Calculated properties

Compound  Case  Theory  Remark  Result
Cu substituted for Si at the Σ3 (111)[1-10] STGB in cubic fluorite-type NiSi2  solute coverage of one atom per 0.88 nm²  r2SCAN meta-GGA  not checked against measurements  change in ideal work of separation per segregant atom, Rice-Wang thermodynamic model, segregant at its most favourable site on either fracture surface (negative if embrittling) -1.40 eV; work of separation with solute minus that without, per area (solute at the most stable site of either fracture surface) -0.26 J m⁻²; free-surface segregation energy ΔE_seg^FS in NiSi2, relative to the solute on a substitutional bulk site, for the most stable site on either fracture surface (negative = segregation favored) 0.16 eV
Mg substituting for Al at the Σ3 (112)[1-10] symmetric tilt grain boundary in CsCl-type RhAl  one solute atom per 0.87 nm²  RPBE  not checked against measurements  change in ideal work of separation per segregant atom, Rice-Wang thermodynamic model, segregant at its most favourable site on either fracture surface (negative if embrittling) -0.24 eV
P at the Mo(110)/TaN(0001) coincidence interface with N-terminated WC-type TaN  one impurity atom per 1.05 nm², near-coincidence match of 15:14 surface cells, in-plane rotation 0.4°, misfit accommodated by straining TaN 1.4% and -0.7%  r2SCAN meta-GGA  this method missed its lab check; an idealized interface, with no sites tried inside the TaN; the fracture surfaces are metastable  ΔW_sep per solute atom (Rice-Wang), solute on the TaN fracture surface, negative for embrittlement -0.91 eV; change in work of separation per unit area, solute on the TaN fracture surface -0.14 J m⁻²
P substituting for Mo at the coincidence interface of tetragonal MoSi2(110) with Ti(0001)  one solute atom per 0.71 nm², matched at 4:9 surface cells, rotated by 0.1°, Ti strained by 2.8% and 2.5%  r2SCAN meta-GGA  this method missed its lab check; an idealized interface, with no sites tried inside the Ti; the conductor would break within itself first  ΔW_sep per solute atom (Rice-Wang), solute on the MoSi2 fracture surface, negative for embrittlement 0.79 eV; change in work of separation per unit area, solute on the MoSi2 fracture surface 0.18 J m⁻²
F at the Ir(111)/TaN(0001) coincidence interface with N-terminated WC-type TaN  one impurity atom per 1.02 nm², near-coincidence match of 16:13 surface cells, in-plane rotation 13.9°, misfit accommodated by straining TaN 2.7% and 2.7%  RPBE  the same calculation in r2SCAN missed its lab check; an idealized interface, with no sites tried inside the TaN; the fracture surfaces are metastable  ΔW_sep per solute atom (Rice-Wang), solute on the TaN fracture surface, negative for embrittlement -4.02 eV
Li at the Σ9 (114)[1-10] symmetric tilt grain boundary in bcc Mo  one solute atom per 0.84 nm²  RPBE  only its sign in r2SCAN was checked against measurements  ΔW_sep per solute atom (Rice-Wang), as-cleaved solute site, negative for embrittlement -1.04 eV
interstitial O at the coincidence interface of RuAl(110) with O-terminated α-quartz SiO2(0001)  one impurity atom per 1.26 nm², near-coincidence match of 10:6 surface cells, in-plane rotation 0°, misfit accommodated by straining SiO2 1.1% and -1%  DFT (PBEsol)  the same calculation in r2SCAN missed its lab check; an idealized interface, with no sites tried inside the SiO2; the partner has distorted; the interface was relaxed in a higher electronic state; the conductor would break within itself first; the fracture surfaces are metastable; the bare oxygen-rich face may have a lower form  ΔW_sep per solute atom (Rice-Wang), solute on the RuAl fracture surface, negative for embrittlement -0.81 eV
Cu at the W(001)/TiN(001) coincidence interface  one impurity atom per 0.80 nm², near-coincidence match of 8:9 surface cells, in-plane rotation 45°, misfit accommodated by straining TiN -0.2% and -0.2%  DFT (PBEsol)  the same calculation in r2SCAN missed its lab check; an idealized interface, with no sites tried inside the TiN  Rice-Wang change in work of separation per solute atom, solute on the W fracture surface (negative if embrittling) -0.09 eV
Sn-segregated Ru(0001)/3C-SiC(111) coincidence interface, Si-terminated  one impurity atom per 0.76 nm², near-coincidence match of 4:3 surface cells, in-plane rotation 30°, misfit accommodated by straining SiC 1.4% and 1.4%  r2SCAN meta-GGA  this method missed its lab check; an idealized interface, with no sites tried inside the SiC  Rice-Wang change in work of separation per solute atom, solute on the Ru fracture surface (negative if embrittling) -1.66 eV; ΔW_sep per unit area, solute staying with the Ru slab on separation -0.35 J m⁻²
Y at the Σ11 (113)[1-10] symmetric tilt grain boundary of fcc Cu  solute coverage of one atom per 0.85 nm²  RPBE  only its sign in r2SCAN was checked against measurements  change in ideal work of separation per segregant atom, Rice-Wang thermodynamic model, segregant at its most favourable site on either fracture surface (negative if embrittling) -0.75 eV
scandium at the coincidence-lattice interface of copper (111) with the nitrogen-terminated (111) face of TiN  one impurity atom per 0.66 nm², near-coincidence match of 4:3 surface cells, in-plane rotation 30°, misfit accommodated by straining TiN -2.4% and -2.4%  r2SCAN meta-GGA  this method missed its lab check; an idealized interface, with no sites tried inside the TiN; the two sides sheared, so it depends on the coverage  Rice-Wang change in work of separation per solute atom, solute on the Cu fracture surface (negative if embrittling) 1.91 eV; ΔW_sep per unit area, solute staying with the Cu slab on separation 0.46 J m⁻²
Hf at the Mo(001)/TiN(001) coincidence interface  one impurity atom per 0.79 nm², near-coincidence match of 8:9 surface cells, in-plane rotation 45°, misfit accommodated by straining TiN -0.7% and -0.7%  r2SCAN meta-GGA  this method missed its lab check; an idealized interface, with no sites tried inside the TiN  ΔW_sep per solute atom (Rice-Wang), solute on the TiN fracture surface, negative for embrittlement 4.54 eV; change in work of separation per unit area, solute on the TiN fracture surface 0.92 J m⁻²